Task: estimate the PBEsol result for TiCuAl (Imma, orthorhombic).
Answer: bulk elastic modulus 135 GPa

Q: What does r2SCAN give for FeCo3B4 (Pm, monoclinic)?
A: The bulk elastic modulus is 294 GPa.

Task: estimate the r2SCAN result for Bi4Nb2O11 (P-1, triclinic).
Answer: bulk elastic modulus 78 GPa

Q: What does r2SCAN+rVV10 give for Tb5SiTe4 (I4/m, tetragonal)?
A: The bulk elastic modulus is 68 GPa.

Q: What does r2SCAN give for Pb2Zr3S8 (C2/m, monoclinic)?
A: The bulk elastic modulus is 55 GPa.

Task: estimate the r2SCAN+rVV10 result for Ca3Au4 (R-3, rhombohedral).
Answer: bulk elastic modulus 62 GPa

Q: What does r2SCAN give for Ti2NbMo2 (R-3m, rhombohedral)?
A: The bulk elastic modulus is 177 GPa.

Task: estimate the r2SCAN+rVV10 result for ordered Mg0.4Cd0.2Zn0.4Se (C2, monoclinic).
Answer: bulk elastic modulus 57 GPa